DFT results

## TiSi2O6 (space group C2/c)
HSE06 results
electronic part of the relative permittivity (ε_el): 3.19
lowest optical phonon frequency at Γ: 118 cm^-1
max. Gamma-point phonon frequency (incl. LO/TO splitting): 1208 cm^-1

## strontium pyrotantalate (Sr2Ta2O7) (space group Cmcm, No. 63)
r2SCAN results
electronic part of the relative permittivity (ε_el): 4.12
lowest optical phonon frequency at Γ: -15 cm^-1
max. Gamma-point phonon frequency (incl. LO/TO splitting): 880 cm^-1

## scheelite-type lanthanum arsenate
r²SCANh results
electronic part of the relative permittivity (ε_el): 3.57
lowest optical phonon frequency at Γ: 114 cm^-1
max. Gamma-point phonon frequency (incl. LO/TO splitting): 902 cm^-1

## ZnAl2Te4 (space group I-4)
r²SCANh results
electronic part of the relative permittivity (ε_el): 6.92
lowest optical phonon frequency at Γ: 65 cm^-1
max. Gamma-point phonon frequency (incl. LO/TO splitting): 340 cm^-1